{"compound": "HgBiAs", "space_group": "P3m1", "system": "(11-20) surface, 8.2 Å film", "method": "r²SCAN+SOC", "electron affinity [eV]": 3.83}
{"compound": "trigonal Cr3 Mo5 N8", "space_group": "P3m1, no. 156", "method": "r2SCAN", "lattice constant a [Å]": 2.804, "lattice constant c [Å]": 21.83}
{"compound": "IrCuAl2", "space_group": "Fm-3m", "system": "Zn substituting for Al, 1 in 16", "method": "PBEsol", "substitution energy [eV]": 0.74}
{"compound": "Zr2RuZn", "space_group": "P4/mmm", "system": "(110) surface, 4.6 Å film", "method": "TASK", "calculated band gap [eV]": 0.00}
{"compound": "tetragonal Mo1 Nb1 Ru6", "space_group": "P4/mmm, no. 123", "system": "Zr-on-Nb substitution, 1 in 4", "method": "r2SCAN", "substitution energy [eV]": -0.09}
{"compound": "ScAu2Al", "space_group": "Fm-3m", "system": "(110) surface, 6.9 Å film", "method": "HSE06", "remark": "doubtful: it includes the strain energy of another functional's geometry", "surface energy [J/m2]": 1.17}
{"compound": "tetragonal F1 S1 Sm1", "space_group": "P4/nmm, no. 129", "method": "r2SCAN", "net magnetic moment [μB/atom]": 1.67}
{"compound": "tetragonal Ca1 Ir3 Ti2", "space_group": "P4/mmm, no. 123", "system": "neutral interstitial Ca, 54-atom cell, from the pure elements", "method": "rMS-RPBEl", "remark": "doubtful: it includes the strain energy of another functional's geometry", "formation energy [eV]": 6.57}
{"compound": "monoclinic B2 Ba2 Ca1 S6", "space_group": "C2/m, no. 12", "method": "SevenNet-l3i5 (machine-learned potential)", "remark": "without LO-TO splitting", "highest zone-center phonon frequency [cm-1]": 836}
{"compound": "tetragonal Ba1 Sr1", "space_group": "I4_1/amd, no. 141", "system": "(110) face, 10.1 Å film", "method": "WC", "work function [eV]": 0.90}
{"compound": "monoclinic titanium disilicide", "space_group": "C2/c, no. 15", "system": "Nb-on-Ti substitution, 1 in 10", "method": "r2SCAN", "substitution energy [eV]": 0.39}
{"compound": "rhombohedral Bi1 Sc1 Te3", "space_group": "R3m, no. 160", "system": "2D form, 2 layers", "method": "r²SCAN+D3(BJ)", "remark": "doubtful", "ionization energy [eV]": 6.16}
{"compound": "Mg2Y3", "space_group": "P4/mmm", "system": "(101) surface, 10.9 Å film", "method": "HSE06", "calculated band gap [eV]": 0.00}
{"compound": "trigonal Al1 C2 W1", "space_group": "P3m1, no. 156", "system": "neutral C-on-Al antisite, 36-atom cell, from the pure elements", "method": "r2SCAN", "formation energy [eV]": 4.01}
{"compound": "monoclinic Ca1 Cu2 Mg2", "space_group": "C2/m, no. 12", "system": "(001) face, 10.0 Å film", "method": "rev-vdW-DF2", "density of states within about 0.2 eV of the Fermi level [states/eV per atom]": 0.441}
{"compound": "cubic Al2 Pd1", "space_group": "Fm-3m, no. 225", "system": "Ru-on-Pd substitution, 1 in 16", "method": "TM", "remark": "doubtful: it includes the strain energy of another functional's geometry", "substitution energy [eV]": 1.02}